compound; space group; system; theory; remark; isotropic HFCC of ⁸⁹Y [MHz]; axial component b of the ⁸⁹Y hyperfine tensor (where A∥ = a + 2b) [MHz]
A-type La2O3; -; Y_La–Y_La complex, charge +1, spin 1/2, about Cs symmetry, nucleus: Y with 7 O at 2.22 to 2.89 Å, part of the defect, 2.56 Å from the atom with the most spin, mean of 2 alike; PBEsol on HSE06 geometries; the isotropic part lacks core polarization; 6.38; 0.23
HfZrO4; #7; La_Zr–Y_Zr complex, polar orthorhombic phase, Hf and Zr in alternate (001) planes, charge -1, spin 1/2, about C1 symmetry, nucleus: Y with 8 O at 2.14 to 2.92 Å, part of the defect, 2.23 Å from the atom with the most spin; PBEsol on HSE06 geometries; "this charge is never the stable one; the isotropic part lacks core polarization"; 5.35; -0.54
cubic Y2O3; Ia-3; Ca on Y's site next to Zr on Y's site, charge -1, spin 1/2, on the Y site with 6 O at a mean 2.28 Å and the Y site with 6 O at a mean 2.28 Å, about C1 symmetry, nucleus: Y with 6 O at 2.24 to 2.39 Å, 3.8 Å from the atom with the most spin; HSE; "hardly checked against measurements for such a metal; the orbital term is left out, and may be large; the isotropic part lacks core polarization"; -14.6; -2.34